{"compound": "cubic Laves phase Cr2Ta", "method": "DFT-LDA", "mean density of states in a window of roughly ±0.2 eV centred on E_F [states/eV per atom]": 1.064}